Simulation summary

r2SCAN run on CdTa3S6 [P6322] finished: magnetic moment = 0.00 Bohr magnetons per atom
r2SCAN run on Li2PtAl2 [P-3m1] finished: formation energy from the elements = -0.50 eV/atom
LDA run on Ni₈P [No. 65] (remark: the magnetic order is undecided) finished: magnetic moment = 0.23 Bohr magnetons per atom
r²SCAN+D4 run on Te₃S₂O₁₅ (001) [No. 2] finished: surface energy per unit area = 0.09 J/m2
r2SCAN run on Fe₃Ga₂ [No. 139] finished: bulk modulus B_0 = 138 GPa
r2SCAN run on SrV₂O₆ [No. 62] finished: magnetic moment = 0.00 Bohr magnetons per atom
r2SCAN run on CuAuTlP₂ [No. 63] finished: elastic shear modulus = 25 GPa, modulus of elasticity in tension = 67 GPa
r²SCAN+D4 run on Ra₂P [No. 139] finished: magnetic moment = 0.00 Bohr magnetons per atom
r2SCAN run on GaTi₂Nb₃O₁₃ [No. 10] finished: average volume per atom = 12.8 A^3/atom
r²SCAN+rVV10 run on Ga2Al3Sb5 [Imm2], (110) surface (remark: may be polar) finished: surface energy per unit area = 0.88 J/m2
PBEsol run on Zr₇C₆ [No. 148] finished: formation energy from the elements = -0.92 eV/atom
r²SCAN+rVV10 run on Li₂Ca(CO₃)₂·2H₂O [No. 14] finished: theoretical density = 2.23 g/cm3, E_hull (compound itself excluded from the hull) = 35 meV atom⁻¹, cohesive energy = 4.92 eV/atom
r2SCAN run on CsB3C2N2 [P-6] finished: formation energy from the elements = -0.79 eV/atom
r2SCAN run on Pt₅Ag₁₀Sn [No. 166] finished: average volume per atom = 16.7 A^3/atom
r2SCAN run on Ba₂La₂Sb₃ [No. 82] finished: average volume per atom = 36.8 A^3/atom
r2SCAN run on Mn₂Fe₇Si₃ [No. 2] finished: magnetic moment = 1.89 Bohr magnetons per atom
r2SCAN run on Sc₂InB₃ [No. 166] finished: theoretical density = 4.73 g/cm3, cohesive energy = 5.47 eV/atom, electronic density of states at the Fermi level N(E_F) = 0.39 per eV per atom
r2SCAN run on Nb₅Ge₄ [No. 62] finished: magnetic moment = 0.00 Bohr magnetons per atom
r2SCAN run on Mn₄Sn₃ (101) [No. 62] finished: WF = 4.33 eV
r2SCAN run on InGaTa₄Te₄ [No. 12] finished: Wulff-averaged surface energy = 0.13 J/m2, area fraction of the dominant facet family in the Wulff shape = 50 %, equilibrium crystal shape (ECS) flatness = 1.63, elongation of the equilibrium crystal shape = 8.56, sphericity of the equilibrium crystal shape = 0.54, formation energy E_f of 5 nm NPs = -0.332 eV/atom
r2SCAN run on ZrSiSb [No. 62] finished: theoretical density = 6.48 g/cm3, E_hull (compound itself excluded from the hull) = 59 meV atom⁻¹, cohesive energy = 4.90 eV/atom, electronic density of states at the Fermi level N(E_F) = 0.37 per eV per atom
r²SCAN+rVV10 run on Bi₂MgO₄ (001) [No. 14] finished: E_vac − E_VBM = 4.88 eV
the study of a defect (r²SCAN, against HSE06's band edges) run on LiMoO2 [P-1], interstitial H finished: E_f(defect) at E_F = (E_V + E_C)/2 for the most favorable chemical potentials = 2.53 eV
r²SCAN+U run on Rb₆MnW₂O₁₂ [No. 12] finished: mass loss as O₂ in the first decomposition step = 1.0 %